First-principles data

According to the study of a defect in HSE06 (with r2SCAN's lattice and size correction), interstitial Ni in zinc-blende ZnSe (F-43m) has a depth of the defect donor level from the conduction band edge (HSE06 hybrid functional) of 0.52 eV and a HSE06 depth of the defect's deepest level from the nearer band edge of 0.52 eV. According to the study of a defect in HSE06 (with r2SCAN+rVV10's lattice and size correction), F_{i} in Zn3TeSe2 (#9) has a depth of the defect donor level from the conduction band edge (HSE06 hybrid functional) of 1.69 eV, a defect acceptor ionization energy EA − EV calculated with HSE06 of 0.58 eV and a HSE06 depth of the defect's deepest level from the nearer band edge of 0.58 eV. At the a hydrogen-like model (on r2SCAN's band mass) level, Al_{Mg} in ordered Mg0.75Zn0.25O (#221) (remark: a hydrogen-like estimate) shows a depth of the defect donor level from the conduction band edge (HSE06 hybrid functional) of 0.03 eV and a HSE06 depth of the defect's deepest level from the nearer band edge of 0.03 eV. At the the study of a defect in HSE06 (with r2SCAN's lattice and size correction) level, Se_{Ti} in ilmenite-type zinc metatitanate (#148) shows a depth of the defect donor level from the conduction band edge (HSE06 hybrid functional) of 2.42 eV and a HSE06 depth of the defect's deepest level from the nearer band edge of 2.42 eV. According to a hydrogen-like model (on r2SCAN's band mass), Br on Se's site in In2GeSe (I-42d) (remark: a hydrogen-like estimate) has a depth of the defect donor level from the conduction band edge (HSE06 hybrid functional) of 0.00 eV and a HSE06 depth of the defect's deepest level from the nearer band edge of 0.00 eV. At the the study of a defect in HSE06 (with r2SCAN's lattice and size correction) level, Cl_{As} in zinc-blende gallium arsenide (#216) shows a depth of the defect donor level from the conduction band edge (HSE06 hybrid functional) of 0.15 eV and a HSE06 depth of the defect's deepest level from the nearer band edge of 0.15 eV. At the the study of a defect in HSE06 (with r2SCAN's lattice and size correction) level, W_{V} in gallium vanadate (GaVO4) (#82) shows a depth of the defect donor level from the conduction band edge (HSE06 hybrid functional) of 1.01 eV and a HSE06 depth of the defect's deepest level from the nearer band edge of 1.01 eV. According to the study of a defect in HSE06 (with r2SCAN+rVV10's lattice and size correction), W_{Zr} in zirconium diselenide (ZrSe2) (#164) has a depth of the defect donor level from the conduction band edge (HSE06 hybrid functional) of 0.68 eV, a defect acceptor ionization energy EA − EV calculated with HSE06 of 0.57 eV and a HSE06 depth of the defect's deepest level from the nearer band edge of 0.41 eV. According to the study of a defect in HSE06 (with r2SCAN's lattice and size correction), Ni_{i} in germanium monoxide (GeO) (#19) has a depth of the defect donor level from the conduction band edge (HSE06 hybrid functional) of 0.66 eV and a HSE06 depth of the defect's deepest level from the nearer band edge of 0.66 eV. At the a hydrogen-like model (on r2SCAN+rVV10's band mass) level, Ga_{i} in InSiTe3 (#162) (remark: a hydrogen-like estimate) shows a depth of the defect donor level from the conduction band edge (HSE06 hybrid functional) of 0.02 eV. At the the study of a defect in HSE06 (with r2SCAN's lattice and size correction) level, Co_{Cd} in CdIn2GeN4 (#121) shows a depth of the defect donor level from the conduction band edge (HSE06 hybrid functional) of 0.79 eV and a HSE06 depth of the defect's deepest level from the nearer band edge of 0.36 eV. At the the study of a defect in HSE06 (with r2SCAN's lattice and size correction) level, O vacancy in LaLuO3 (Pnma) shows a depth of the defect donor level from the conduction band edge (HSE06 hybrid functional) of 2.27 eV, a defect acceptor ionization energy EA − EV calculated with HSE06 of 5.51 eV and a HSE06 depth of the defect's deepest level from the nearer band edge of 3.14 eV. According to the study of a defect in HSE06 (with r2SCAN's lattice and size correction), Mg on Bi's site in Bi2O2S (Pnnm) has a depth of the defect donor level from the conduction band edge (HSE06 hybrid functional) of 0.59 eV, a defect acceptor ionization energy EA − EV calculated with HSE06 of 1.05 eV and a HSE06 depth of the defect's deepest level from the nearer band edge of 0.59 eV. According to the study of a defect in HSE06 (with r2SCAN+rVV10's lattice and size correction), Ag_{Mg} in ordered MgTe0.5Se0.5 (#160) has a depth of the defect donor level from the conduction band edge (HSE06 hybrid functional) of 2.62 eV, a defect acceptor ionization energy EA − EV calculated with HSE06 of 0.74 eV and a HSE06 depth of the defect's deepest level from the nearer band edge of 0.74 eV. According to a hydrogen-like model (on r2SCAN's band mass), Al_{i} in CuInSnSe4 (#82) (remark: a hydrogen-like estimate) has a depth of the defect donor level from the conduction band edge (HSE06 hybrid functional) of 0.01 eV. At the the study of a defect in HSE06 (in r2SCAN's lattice) level, Mo_{In} in InAl2N3 (#36) shows a depth of the defect donor level from the conduction band edge (HSE06 hybrid functional) of 0.03 eV and a HSE06 depth of the defect's deepest level from the nearer band edge of 1.51 eV. At the a hydrogen-like model (on r2SCAN+rVV10's band mass) level, Ag_{i} in Sr4Bi2O (#107) (remark: a hydrogen-like estimate) shows a depth of the defect donor level from the conduction band edge (HSE06 hybrid functional) of 0.01 eV and a HSE06 depth of the defect's deepest level from the nearer band edge of 0.01 eV. At the the study of a defect in HSE06 (with r2SCAN's lattice and size correction) level, P_{Sn} in Ca6SnO8 (#225) shows a depth of the defect donor level from the conduction band edge (HSE06 hybrid functional) of 0.61 eV, a defect acceptor ionization energy EA − EV calculated with HSE06 of 4.34 eV and a HSE06 depth of the defect's deepest level from the nearer band edge of 0.61 eV. According to the study of a defect in HSE06 (with r2SCAN+rVV10's lattice and size correction), S_{N} in C6O3N6 (#176) has a depth of the defect donor level from the conduction band edge (HSE06 hybrid functional) of 2.29 eV, a defect acceptor ionization energy EA − EV calculated with HSE06 of 3.17 eV and a HSE06 depth of the defect's deepest level from the nearer band edge of 1.34 eV. According to the study of a defect in HSE06 (with r2SCAN's lattice and size correction), P_{i} in Ho3ONSe2 (#12) (remark: 4f levels left out) has a depth of the defect donor level from the conduction band edge (HSE06 hybrid functional) of 1.79 eV, a defect acceptor ionization energy EA − EV calculated with HSE06 of 1.20 eV and a HSE06 depth of the defect's deepest level from the nearer band edge of 1.20 eV. According to the study of a defect in HSE06 (with r2SCAN's lattice and size correction), interstitial O in Ag3SbS4 (Pmn21) has a depth of the defect donor level from the conduction band edge (HSE06 hybrid functional) of 1.08 eV and a HSE06 depth of the defect's deepest level from the nearer band edge of 0.28 eV. According to the study of a defect in HSE06 (with r2SCAN+rVV10's lattice and size correction), vanadium substituting for bismuth in BiSbS3 (#62) has a depth of the defect donor level from the conduction band edge (HSE06 hybrid functional) of 1.07 eV, a defect acceptor ionization energy EA − EV calculated with HSE06 of 1.03 eV and a HSE06 depth of the defect's deepest level from the nearer band edge of 0.73 eV. According to a hydrogen-like model (on r2SCAN's band mass), Zr_{In} in barium indate (Ba2In2O5) (#46) (remark: a hydrogen-like estimate) has a depth of the defect donor level from the conduction band edge (HSE06 hybrid functional) of 0.02 eV and a HSE06 depth of the defect's deepest level from the nearer band edge of 0.02 eV. At the the study of a defect in HSE06 (in r2SCAN+rVV10's lattice) level, Cl_{Se} in tungsten diselenide (WSe2) (#194) shows a depth of the defect donor level from the conduction band edge (HSE06 hybrid functional) of 0.29 eV and a HSE06 depth of the defect's deepest level from the nearer band edge of 0.29 eV. At the the study of a defect in HSE06 (in r2SCAN's lattice) level, Nb_{Ti} in Ruddlesden-Popper Ca3Ti2O7 shows a depth of the defect donor level from the conduction band edge (HSE06 hybrid functional) of 0.07 eV and a HSE06 depth of the defect's deepest level from the nearer band edge of 0.07 eV. According to the study of a defect in HSE06 (with r2SCAN's lattice and size correction), Os on Cd's site in CdAlSbSe (R3m) has a depth of the defect donor level from the conduction band edge (HSE06 hybrid functional) of 0.72 eV, a defect acceptor ionization energy EA − EV calculated with HSE06 of 1.05 eV and a HSE06 depth of the defect's deepest level from the nearer band edge of 0.56 eV. At the a hydrogen-like model (on r2SCAN's band mass) level, vanadium substituting for zirconium in Ca4ZrN4 (#2) (remark: a hydrogen-like estimate) shows a depth of the defect donor level from the conduction band edge (HSE06 hybrid functional) of 0.03 eV and a HSE06 depth of the defect's deepest level from the nearer band edge of 0.03 eV. According to a hydrogen-like model (on r2SCAN+rVV10's band mass), Mg_{i} in Tl2HfO3 (#11) (remark: a hydrogen-like estimate) has a depth of the defect donor level from the conduction band edge (HSE06 hybrid functional) of 0.01 eV and a HSE06 depth of the defect's deepest level from the nearer band edge of 0.04 eV. According to the study of a defect in HSE06 (with r2SCAN+rVV10's lattice and size correction), Sb_{Ge} in β-germanium disulfide has a depth of the defect donor level from the conduction band edge (HSE06 hybrid functional) of 1.73 eV, a defect acceptor ionization energy EA − EV calculated with HSE06 of 2.24 eV and a HSE06 depth of the defect's deepest level from the nearer band edge of 1.73 eV. According to the study of a defect in HSE06 (with r2SCAN's lattice and size correction), interstitial Cl in Tm2TiO5 (Pnma) (remark: 4f levels left out) has a depth of the defect donor level from the conduction band edge (HSE06 hybrid functional) of 3.95 eV, a defect acceptor ionization energy EA − EV calculated with HSE06 of 1.31 eV and a HSE06 depth of the defect's deepest level from the nearer band edge of 1.31 eV. According to a hydrogen-like model (on r2SCAN+rVV10's band mass), Pb on In's site in BiIn3S4 (Cc) (remark: a hydrogen-like estimate) has a depth of the defect donor level from the conduction band edge (HSE06 hybrid functional) of 0.01 eV and a HSE06 depth of the defect's deepest level from the nearer band edge of 0.01 eV. At the the study of a defect in HSE06 (with r2SCAN's lattice and size correction) level, Cr on Ga's site in ZnGaAlO4 (Imma) shows a depth of the defect donor level from the conduction band edge (HSE06 hybrid functional) of 3.87 eV and a HSE06 depth of the defect's deepest level from the nearer band edge of 1.24 eV.